[DFT (r2SCAN)] CaIrP (I41md, #109): imaginary part of the interband dielectric function at 3 eV = 9.2, imaginary part of the interband dielectric function at 5 eV = 4.0
[DFT (r2SCAN)] SrCo3Si2 (P6/mmm, #191): imaginary part of the interband dielectric function at 0.5 eV = 30, imaginary part of the interband dielectric function at 0.75 eV = 42, imaginary part of the interband dielectric function at 1 eV = 30, imaginary part of the interband dielectric function at 1.25 eV = 21, imaginary part of the interband dielectric function at 1.5 eV = 16, imaginary part of the interband dielectric function at 2 eV = 13
[DFT (r2SCAN)] Sc4O (Pm-3m, #221): imaginary part of the interband dielectric function at 3 eV = 7.9, imaginary part of the interband dielectric function at 5 eV = 4.3
[DFT (r2SCAN)] Nb6MnGa2 (P-62m, #189): imaginary part of the interband dielectric function at 3 eV = 20, imaginary part of the interband dielectric function at 5 eV = 12